formula & symmetry & case & method & remark & average rate of phonon scattering by defects at 2 THz [ns⁻¹] & average rate of phonon scattering by defects at 3 THz [ns⁻¹] & average rate of phonon scattering by defects at 4 THz [ns⁻¹] & average rate of phonon scattering by defects at 6 THz [ns⁻¹] & average rate of phonon scattering by defects at 8 THz [ns⁻¹] & average rate of phonon scattering by defects at 12 THz [ns⁻¹] \\
\hline
4H-SiC & P6$_3$mc & iron interstitial, 4H polytype, -2 charge state, defect concentration 1×10²⁰ cm⁻³, free-carrier scattering neglected & HSE06 (partly with r2SCAN force constants) + T-matrix and Boltzmann transport & the same calculation in r2SCAN missed its lab check on dopants that give free carriers; the defect's scattering is probably a little low; from a small supercell, whose images affect the defect strongly & 0.43 & 2.6 & 11 & 120 & 160 & 88 \\